According to PBEsol, In6As5Sb [No. 2] has a N(E) within ~0.4 eV of E_F of 0.476 states/eV per atom.
At the mBEEF level, a neutral vacancy on the In sublattice (site 2 of 4) in Al3In4P6As [No. 160] (42-atom supercell, referenced to the pure elements) (remark: doubtful: it includes the strain energy of another functional's geometry) shows a defect formation enthalpy ΔH_f of 4.86 eV.
At the PBEsol level, TaGeSb(100) [No. 129] (slab thickness = 7.4 Å) shows a γ_surf of 1.68 J m-2.
According to LAK, a two-dimensional structure of BiSeI [No. 11] (1 layer thick) has an ionization potential of 6.30 eV. Experiment gives BiSeI (Pnma) an ionisation energy of 6.3 eV (approximate, BiOI contamination on sample surface).
At the MACE-MPA-0 (machine-learned potential) level, Ti3Nb3GeSi2 [P-62m] shows a G_Hill of 107.2 GPa, a VRH-averaged elastic modulus E of 267.8 GPa, an elastic stiffness coefficient c11 of 304.7 GPa, an elastic stiffness coefficient c12 of 106.8 GPa, an elastic stiffness coefficient c13 of 127.3 GPa and an elastic stiffness coefficient c33 of 273.3 GPa.
According to PBEsol, AlAg(100) [No. 129] (slab thickness = 5.7 Å) has a work function φ of 4.25 eV.
According to HISS, a neutral Ar interstitial in HfTiI6 [P-31m] (24-atom cell) (remark: doubtful: the cells may differ in a second way, such as a distortion that only some of them made, so their differences needn't come from the stated change) has a total magnetic moment per cell of 6 Bohr magnetons and a maximum spin magnetic moment on a single atom of 1.632 Bohr magnetons.
According to HSE06, Sn2Ni2Cu3Ag(11-20) [No. 166] (slab thickness = 10.7 Å) (remark: doubtful: it includes the strain energy of another functional's geometry) has a γ_surf of 1.08 J m-2.
At the SG4 level, CuZr2Te4 [No. 141] shows a N(E) within ~0.4 eV of E_F of 0.458 states/eV per atom.
At the PBEsol level, GaCsSe2(100) [No. 15] (slab thickness = 10.5 Å) shows a calculated electronic band gap of 2.07 eV.
According to rev-vdW-DF2, Zn substituting for In (site 1 of 2) in In2Al4N5As [P3m1] (1 in 6) (remark: doubtful: it includes the strain energy of another functional's geometry) has a substitution energy E_sub of -1.06 eV.
At the PBEsol level, W2VTa3(110) [No. 123] (slab thickness = 6.8 Å) shows a γ_surf of 2.99 J m-2.
According to HSE06, Al4ZnAs4Se(11-20) [No. 160] (slab thickness = 6.0 Å) has a γ_surf of 0.77 J m-2.
At the PBEsol level, LaC8(10-11) [No. 191] (slab thickness = 12.7 Å) shows a N(E) within ~0.2 eV of E_F of 0.178 states/eV per atom.
According to r2SCAN, a (110) film of BaInTaO5 (about 11 Å thick (on the ordered crystal's own axes), with Ca for the outermost Ba) has an electron affinity of 3.42 eV.
According to MACE-MPA-0 (machine-learned potential), a Ge atom occupying an Al lattice site (site 2 of 2) in Al2GaSc2N5 [No. 160] (1-in-8 replacement) has a substitution energy E_sub of 3.59 eV.